Compound; Space group; Theory; Median optical transition energy [eV]
Al4CdAs4Se; #8; B1WC; 5.214
Sn2MgO3; #12; r2SCANh; 5.767
B2CS; #122; LAK; 8.029
K3AgH4; Imm2; HSE; 6.075